When CsRbCd2Br6 (Fm-3m) is calculated with PBE+D3(BJ), the CBM effective mass is 0.15 m_0.
We ran mBJ on Ag4O8SSe (No. 22) and found that its CBM effective mass is 0.56 m_0.